Calculations on Ra2HfSnO6 (#225) with r²SCAN+SOC yield a SOC-induced valence-band spin splitting of 0.00 meV, a valence-band spin-splitting coefficient α of 0.00 eV Å, a conduction-band spin splitting Δc of 0.00 meV and a spin-splitting strength α in the conduction band of 0.00 eV Å.
With r²SCAN+SOC, we obtain for C16H28N2O10PtS4 (P-1) a SOC-induced valence-band spin splitting of 0.00 meV, a valence-band spin-splitting coefficient α of 0.00 eV Å, a conduction-band spin splitting Δc of 0.00 meV and a spin-splitting strength α in the conduction band of 0.00 eV Å.
With r²SCAN+SOC, we obtain for LiSiB6 (#64) a SOC-induced valence-band spin splitting of 0.00 meV, a valence-band spin-splitting coefficient α of 0.00 eV Å, a conduction-band spin splitting Δc of 0.00 meV and a spin-splitting strength α in the conduction band of 0.00 eV Å.
Calculations on C4H12Cl3CuN2 (#15) with r²SCAN+SOC yield a SOC-induced valence-band spin splitting of 0.00 meV, a valence-band spin-splitting coefficient α of 0.00 eV Å, a conduction-band spin splitting Δc of 0.00 meV and a spin-splitting strength α in the conduction band of 0.00 eV Å.
With r²SCAN+SOC, we obtain for Li5SiP3 (#9) a SOC-induced valence-band spin splitting of 1 meV and a conduction-band spin splitting Δc of 1 meV.
With r²SCAN+SOC, we obtain for SrHg2O2Cl2 (#14) a SOC-induced valence-band spin splitting of 0.00 meV, a valence-band spin-splitting coefficient α of 0.00 eV Å, a conduction-band spin splitting Δc of 0.00 meV and a spin-splitting strength α in the conduction band of 0.00 eV Å.
Calculations on KBi3O4I2 (#38) with r²SCAN+SOC yield a SOC-induced valence-band spin splitting of 5 meV, a valence-band spin-splitting coefficient α of 0.07 eV Å, a conduction-band spin splitting Δc of 330 meV and a spin-splitting strength α in the conduction band of 1.9 eV Å.
With r²SCAN+SOC, we obtain for Na3Li2TcO6 (#12) a SOC-induced valence-band spin splitting of 0.00 meV, a valence-band spin-splitting coefficient α of 0.00 eV Å, a conduction-band spin splitting Δc of 0.00 meV and a spin-splitting strength α in the conduction band of 0.00 eV Å.
Calculations on In2Ga4O9 (#165) with r²SCAN+SOC yield a SOC-induced valence-band spin splitting of 0.00 meV, a valence-band spin-splitting coefficient α of 0.00 eV Å, a conduction-band spin splitting Δc of 0.00 meV and a spin-splitting strength α in the conduction band of 0.00 eV Å.
With r²SCAN+SOC, we obtain for Co(NH3)3(CN)3 (#148) a SOC-induced valence-band spin splitting of 0.00 meV, a valence-band spin-splitting coefficient α of 0.00 eV Å, a conduction-band spin splitting Δc of 0.00 meV and a spin-splitting strength α in the conduction band of 0.00 eV Å.
With r²SCAN+SOC, we obtain for Rb2Na3ReO6 (#12) a SOC-induced valence-band spin splitting of 0.00 meV, a valence-band spin-splitting coefficient α of 0.00 eV Å, a conduction-band spin splitting Δc of 0.00 meV and a spin-splitting strength α in the conduction band of 0.00 eV Å.
With r²SCAN+SOC, we obtain for BaSrAg2S2F2 (P4mm) a SOC-induced valence-band spin splitting of 0.00 meV and a conduction-band spin splitting Δc of 0.00 meV.
Calculations on Ba8AsP3Cl4 (R-3m) with r²SCAN+SOC yield a SOC-induced valence-band spin splitting of 0.00 meV, a valence-band spin-splitting coefficient α of 0.00 eV Å, a conduction-band spin splitting Δc of 0.00 meV and a spin-splitting strength α in the conduction band of 0.00 eV Å.
With r²SCAN+SOC, we obtain for C7H9NO (#7) a SOC-induced valence-band spin splitting of 0.00 meV and a conduction-band spin splitting Δc of 0.00 meV.
Calculations on CsYSe4 (#125) with r²SCAN+SOC yield a SOC-induced valence-band spin splitting of 0.00 meV, a valence-band spin-splitting coefficient α of 0.00 eV Å, a conduction-band spin splitting Δc of 0.00 meV and a spin-splitting strength α in the conduction band of 0.00 eV Å.
Calculations on pyrochlore-type In2Si2O7 with r²SCAN+SOC yield a SOC-induced valence-band spin splitting of 0.00 meV, a valence-band spin-splitting coefficient α of 0.00 eV Å, a conduction-band spin splitting Δc of 0.00 meV and a spin-splitting strength α in the conduction band of 0.00 eV Å.